Simulation summary

Compound & Space group & Case & Method & Remark & Result \\
\hline
CdTa$_{4}$C$_{3}$ & P6$_{3}$/mmc, No. 194 & - & PET-OMAD-S (machine-learned potential) & without LO-TO splitting & maximum zone-center phonon frequency (no LO-TO splitting) 703 cm-1 \\
Mn6GaGe & P4/mmm & +2% biaxial strain in the (100) plane & r2SCAN & - & unit-cell parameter c 7.559 angstrom; ρ$_{calc}$ 7.196 g/cm3; average nearest-neighbor distance ⟨d$_{NN}$⟩ 2.652 angstrom; shortest Ge nearest-neighbour distance 2.649 angstrom; maximum distance from Ge to its first-shell neighbors 2.704 angstrom; lattice strain Δd/d$_{0}$ of the (100) planes -1.776 % \\